| formula | system | method | remark | result |
|---|---|---|---|---|
| α-cristobalite SiO2 cut along the (101) plane and hydroxylated to 4.9 Q³ Si–OH groups per nm² | etch step (*O)2SiCl2 + HF(g) → (*O)SiCl2F + *OH (HF breaking the Si-O back bond; once the site has reacted with 1 HCl), 1.63 nm² surface cell | HSE06-D3(BJ)//r2SCAN+rVV10 | not checked against measurements | adsorption energy before reaction (negative if bound) -0.59 eV; reaction energy (from the separated reactants to the product) 0.07 eV; reaction energy (from the separated reactants to the product, at the best site found) -0.43 eV |
| non-crystalline Si3N4 with areal densities of 4.3 fluorine atoms/nm² and 4.3 NH groups/nm² | etch step (*N)SiF3 + FNO(g) → *N(NO) + SiF4(g) (FNO breaking the last Si-N back bond; once the site has reacted with 2 HF), initial coordination shell of the reacting Si: 3 F at 1.57, 1.58 and 1.58 Å plus 1 N at 1.67 Å, scissile bond 1.67 Å, supercell area 1.16 nm² | r2SCAN+rVV10 | not checked against measurements; one patch of a glass that a learned potential made; one site of one small amorphous model; the surface is metastable, as it has a lower form | adsorption energy before reaction (negative if bound) -0.48 eV |